PBEsol gives FeLiP (100) in P4/nmm (d_slab = 5.5 Å) (remark: doubtful) a work function of 4.3 eV.
PBEsol gives a freestanding sheet of ordered ZrTe1.5Se0.5 (remark: doubtful) a work function of 4.9 eV.
PBE+D3(BJ) gives the (110) surface plane of aluminium (Al) in Fm-3m (d_slab = 5.7 Å) a work function of 4.1 eV. In the lab, the (110) surface of Al (Fm-3m) shows a work function of 4.28 eV (fcc, (110) face).
optB86b-vdW gives a freestanding sheet of SnCuO2 in P4mm (2-layer slab) a work function of 5.4 eV.
LDA predicts that L12 Fe3Ge (111) (d_slab = 4.2 Å) has a work function of 4.6 eV.
r²SCAN gives a freestanding sheet of SnZrSe4 a work function of 6.0 eV.
PBE gives the (0001) surface of PbTi3 in P63/mmc (7.0 Å film) a work function of 4.2 eV.
PBE predicts that WNb (010) in Cmmm (d_slab = 15.9 Å) has a work function of 4.6 eV.
r²SCAN predicts that Rh2Th (10-10) in P63/mmc (d_slab = 8.1 Å) has a work function of 3.3 eV.
LDA gives a freestanding sheet of SnTiS3Se in Pm (number of layers: 1) (remark: doubtful) a work function of 6.2 eV.
PBE predicts that the (11-20) surface of TiMoN2 in P-6m2 (5.7 Å film) has a work function of 3.6 eV.
revPBE gives a slab cut parallel to the (10-10) plane of Sn2CuAu (around 7 Å in thickness) a work function of 4.1 eV.
LDA gives a slab cut parallel to the (100) plane of aluminium antimonide (AlSb) (thickness ~14 Å, Bi replacing the outermost Sb atoms) a work function of 4.4 eV.
PBE gives the (010) surface of RbAgHfTe3 in P21/m (6.3 Å film) a work function of 4.2 eV.
PBE gives the (11-20) surface of TiTaNbC3 in P3m1 (9.3 Å film) a work function of 3.8 eV.
r²SCAN predicts that ordered PdSi0.5Ge0.5 (010) in Pmc21 (d_slab = 6.2 Å) has a work function of 4.3 eV.